{"formula": "hexagonal perovskite Ba5Nb4O15(01-11) slab", "case": "top layer BaO, then Ba and, on the other side, top layer Ba, then O", "xc": "DFT-r2SCAN", "average surface energy [J/m²]": 0.94, "energy of filled surface states above the top of the valence band [eV]": 0.34, "mean tensile surface stress averaged over in-plane directions [N/m]": 1.1}
{"formula": "ordered Sr0.5Ca0.5O(10-17) slab", "sg": "R-3m, No. 166", "case": "top layer a half layer of Ca, then O", "xc": "DFT-r2SCAN", "specific surface energy [J/m²]": 1.06}
{"formula": "YMgCu4", "sg": "F-43m, No. 216", "case": "dilute Mo solute", "xc": "DFT-r2SCAN", "remark": "it replaces Cu", "dissolution enthalpy under solute-saturated conditions [eV]": 1.40, "solute-induced volume change [Å³ per solute atom]": 6.4, "magnetic moment of the solute atom [μ_B]": 0.7}
{"formula": "MgV1.5Cr0.5O4", "sg": "I41/a", "case": "random alloy", "xc": "r2SCAN+U", "mean atomic volume [Å³/atom]": 10.6}
{"formula": "HoTaO4", "sg": "C2/c", "case": "Co on Ta's site", "xc": "r2SCAN with HSE06 band edges", "no-phonon line energy for electron trapping by the defect in charge state -1 [eV]": 3.31, "Franck–Condon shift for electron capture at charge -1 [eV]": 0.89, "⟨ħω⟩ (e⁻ capture, initial q = -1) [meV]": 69, "lower bound to the Huang-Rhys S factor for electron capture at a centre in charge state -1": 12.9, "classical nonradiative multiphonon (NMP) barrier for electron capture in charge state -1 [eV]": 1.65, "vertical emission energy for radiative electron capture by the -1 state [eV]": 2.42}
{"formula": "Y5Fe2Te2", "sg": "Cmcm", "xc": "r2SCAN+rVV10", "net magnetic moment μ [Bohr magnetons per atom]": 0.00}
{"formula": "AgAl3As2Se2", "sg": "P-4m2", "case": "(114) surface, ending in AgAl3As2Se2 over AgAl3As2Se2", "xc": "DFT-r2SCAN", "perpendicular relaxation of the outermost arsenic atoms away from the slab's central plane [Å]": 0.20, "perpendicular relaxation of the outermost silver atoms away from the slab's central plane [Å]": -0.52}
{"formula": "Ag2ZrF6(110) slab", "sg": "P4_2/mnm, No. 136", "case": "top layer F, then 2 F", "xc": "DFT-r2SCAN", "mean of the two principal surface stresses (tension positive) [N/m]": 0.6}
{"formula": "defect chalcopyrite CdGa2Se4(102) slab", "case": "top layer CdGa2Se3, then Se, from the bulk band edges", "xc": "DFT-HSE06", "ionization potential [eV]": 6.67}
{"formula": "Cr2(SO4)3(0001) slab", "sg": "R-3, No. 148", "case": "top layer Cr, then 3 O", "xc": "r2SCAN+U", "perpendicular relaxation of the outermost chromium atoms away from the slab's central plane [Å]": -0.73}
{"formula": "NdAgPb(0001) slab", "sg": "P6_3mc, No. 186", "case": "top layer a half layer of Nd, then Ag and, on the other side, top layer a half layer of Nd, then Pb", "xc": "DFT-r2SCAN", "average surface energy [J/m²]": 1.14, "mean tensile surface stress averaged over in-plane directions [N/m]": -0.2}
{"formula": "Ca3AsN", "sg": "Pnma", "case": "(001) surface, ending in 2 Ca over Ca", "xc": "DFT-r2SCAN", "specific surface energy [J/m²]": 0.90}
{"formula": "zinc-blende BAs", "case": "diffusion of interstitial carbon, q = -2", "xc": "RPA+ on r2SCAN's orbitals", "remark": "r2SCAN's gap at that k-point is only 0.44 eV in one structure, and the RPA is unsure at small gaps; r2SCAN's own value at that k-point differs by 0.54 eV from that with the cell's usual sampling, so the defect's levels disperse or its state differs; this method missed its lab check", "Em (at least along [0 0 1]) [eV]": 1.41}
{"formula": "KSnPS4", "sg": "P2_1/c, No. 14", "case": "sulfur vacancy, Wyckoff 4e, x = 0.13, y = 0.08, z = 0.93", "xc": "r2SCAN with HSE06 band edges", "remark": "further charges may be stable", "no-phonon line energy for electron trapping by the defect in charge state +2 [eV]": 1.85, "Franck–Condon shift for electron capture at charge +2 [eV]": 1.09, "⟨ħω⟩ (e⁻ capture, initial q = +2) [meV]": 21, "lower bound to the Huang-Rhys S factor for electron capture at a centre in charge state +2": 52.2, "classical nonradiative multiphonon (NMP) barrier for electron capture in charge state +2 [eV]": 0.13, "vertical emission energy for radiative electron capture by the +2 state [eV]": 0.76}
{"formula": "InSbSe", "sg": "Pm, No. 6", "case": "interstitial hydrogen atom, growth conditions giving the lowest defect formation energy", "xc": "r2SCAN+rVV10 with HSE06 band edges", "defect formation energy at the valence band maximum (q = +1) [eV]": 0.94, "defect formation energy at the valence band maximum (q = 0) [eV]": 1.89, "defect formation energy at the valence band maximum (q = -1) [eV]": 2.41}
{"formula": "Cu2BeSnSe4", "sg": "I-4, No. 82", "case": "beryllium vacancy, growth conditions giving the lowest defect formation energy", "xc": "r2SCAN with HSE06 band edges", "remark": "further charges may be stable", "defect formation energy at the valence band maximum (q = 0) [eV]": 1.65, "defect formation energy at the valence band maximum (q = -1) [eV]": 1.73, "defect formation energy at the valence band maximum (q = -2) [eV]": 2.14}
{"formula": "La5Cu4As4O4Cl2(001) slab", "sg": "I4/mmm, No. 139", "case": "top layer Cl, then La", "xc": "DFT-r2SCAN", "perpendicular relaxation of the outermost chlorine atoms away from the slab's central plane [Å]": 0.05}
{"formula": "Tl2CoBr2F2", "sg": "C2/m, No. 12", "xc": "r2SCAN+U+rVV10", "Co-site μ_spin magnitude (incl. SOC) [μ_B]": 2.53}
{"formula": "gamma0-Li2ZnSiO4(10-2) slab", "case": "top layer Li, then O", "xc": "DFT-r2SCAN", "energy of filled surface states above the top of the valence band [eV]": 0.20, "mean of the two principal surface stresses (tension positive) [N/m]": -0.3}
{"formula": "MnSnF4(1-10) slab", "sg": "P-1, No. 2", "case": "top layer a half layer of Sn2F2, then F, from the bulk band edges", "xc": "DFT-HSE06", "ionization potential [eV]": 6.64}
{"formula": "skutterudite PrFe4Sb12(110) slab", "case": "top layer a half layer of Sb, then Sb and, on the other side, top layer a half layer of Sb, then Fe2Sb2", "xc": "DFT-r2SCAN", "average surface energy [J/m²]": 0.82, "mean tensile surface stress averaged over in-plane directions [N/m]": 0.1}
{"formula": "RbZr2(PO4)3", "sg": "R-3c", "case": "Er on Zr's site, in the growth that favours it most", "xc": "r2SCAN with HSE06 band edges", "remark": "further charges may be stable", "defect formation energy at the valence band maximum (q = 0) [eV]": 1.81, "defect formation energy at the valence band maximum (q = -1) [eV]": 3.31}
{"formula": "ZrSnS3", "sg": "Pnma, No. 62", "case": "antimony substituting for tin, growth conditions giving the lowest defect formation energy", "xc": "r2SCAN+rVV10 with HSE06 band edges", "remark": "further charges may be stable", "E_form (EF at midgap) [eV]": 0.00}
{"formula": "Ba3Ga4O9(001) slab", "sg": "P-1, No. 2", "case": "top layer Ga, then 3 O, Ba and BaGaO, from the bulk band edges", "xc": "DFT-HSE06", "ionization potential [eV]": 6.46}